First-principles data

Formula	Space group	Theory	Remark	Result
TlSrHfSbO6	F-43m	r2SCAN	-	electrons' distance to the next band at their edge 1.87 eV; holes' least distance to the next band, among the states near their edge 1.32 eV; hole mass in the lightest direction 1.02 mₑ; hole mass in the heaviest direction 1.02 mₑ; distance from the holes' edge to the other spin's 0.00 eV; holes' distance to the next band at their edge 1.42 eV
TaN2H2	R-3m	vdW-DF-cx	-	density 8.16 g/cm³; energy above competing phases 179 meV/atom; states at Fermi level 0.30 per eV per atom
PbBiAl2O5F	P4_2/m	r2SCAN	-	bulk modulus 63 GPa
Y18FeMo5O36	P-3	r2SCAN+U	the magnetic order is undecided	magnetic moment 0.07 μB per atom